ScRuNiZn [F-43m], (110) surface, 6.4 Å film; HSE; E_vac − EF 4.18 eV
TiRhP [P-62m], (10-10) surface, 21.5 Å film; r²SCAN; E_vac − EF 3.71 eV
BaLaAu4, (11-20) surface slab, thickness ≈ 7 Å, indices referred to the ordered cell, Pt substituted for the outermost Au; AM05; E_vac − EF 3.14 eV
NbPdGa [I4mm], (110) surface, 8.2 Å film; GGA-PBEsol; E_vac − EF 4.34 eV
NiSe2(110) surface [I41/amd], film thickness 9.7 Å; r²SCAN; E_vac − EF 4.98 eV
Ni7Al3 [C2/m], (010) surface, 3.6 Å film; HSE; E_vac − EF 4.63 eV
TiV2Ru(110) surface [F-43m], film thickness 6.4 Å; r2SCAN+SOC; E_vac − EF 4.59 eV
ZrMoSi(001) surface [Pnma], film thickness 8.2 Å; HSE03; E_vac − EF 4.13 eV
ZrRuIn [Cmcm], (010) surface, 11.8 Å film; r2SCAN+SOC; E_vac − EF 3.92 eV
Mg4PtPdGe2, (11-20) surface slab, ~9 Å thick, outermost Mg replaced by Hg; MGGAC; E_vac − EF 4.51 eV
BaSrMgIn(110) surface [F-43m], film thickness 11.7 Å; EV93; E_vac − EF 2.05 eV
Pd2NiAu(10-10) surface [R-3m], film thickness 4.0 Å; HISS; E_vac − EF 4.92 eV
Ni7Ge2Si(100) surface [I4/mmm], film thickness 5.4 Å; HISS; E_vac − EF 4.64 eV
V11Ir(001) surface [Immm], film thickness 12.5 Å; HSE; E_vac − EF 4.92 eV
MnFe2PdNi2, (110) surface slab, ~7 Å thick; HSE; E_vac − EF 4.32 eV
Sn5HgSe6(010) surface [C2/m], film thickness 6.3 Å; LDA; E_vac − EF 4.47 eV
AgIn5, (010) surface slab, ~13 Å thick; MS0; E_vac − EF 4.25 eV
NiIn3(100) surface [P42/mnm], film thickness 10.1 Å; vdW-DF-cx; E_vac − EF 3.98 eV
MgZr2Sn(100) surface [I4/mmm], film thickness 4.3 Å; r²SCAN; E_vac − EF 3.76 eV
Pt2AuAg3(0001) surface [P-3m1], film thickness 14.1 Å; r2SCAN+D3(BJ); E_vac − EF 4.91 eV
TiPd(110) surface [P4/mmm], film thickness 3.9 Å; HISS; E_vac − EF 3.93 eV
Ti3B4(100) surface [Immm], film thickness 4.5 Å; MS-PBEl; E_vac − EF 3.80 eV
PtCu2Al(110) surface [F-43m], film thickness 8.4 Å; GGA-PBEsol; E_vac − EF 4.91 eV
W2IrRh(100) surface [I4/mmm], film thickness 9.7 Å; r2SCAN+D3(BJ); E_vac − EF 4.65 eV
NbMoSe2Te2 [Cm], 2D sheet, 1L; rev-vdW-DF2 (remark: doubtful); E_vac − EF 5.11 eV
AlCu, (010) surface slab, thickness ≈ 8 Å, indices referred to the ordered cell, Ti substituted for the outermost Al; optB86b-vdW; E_vac − EF 4.61 eV
SrPdNiGa5 [Imm2], (010) surface, 17.8 Å film; HSE; E_vac − EF 3.88 eV
CuSnSb2 [I-42d], (110) surface, 6.5 Å film; GGA-PBEsol; E_vac − EF 4.74 eV
Y5AuCu4(101) surface [P4/mmm], film thickness 10.2 Å; HSEsol; E_vac − EF 3.46 eV
Ca3PdAl3Ge2(10-10) surface [P-62m], film thickness 12.0 Å; HSE; E_vac − EF 3.02 eV
Cu4Al3(11-20) surface [R3m], film thickness 4.1 Å; r²SCAN; E_vac − EF 4.42 eV
Ta2AuAl(110) surface [P4/mmm], film thickness 8.1 Å; r²SCAN; E_vac − EF 4.04 eV